Calculated properties

r²SCAN+rVV10 run on Ca3InAs3 in Pnma finished: energy spacing of the two uppermost valence bands = 0.00 eV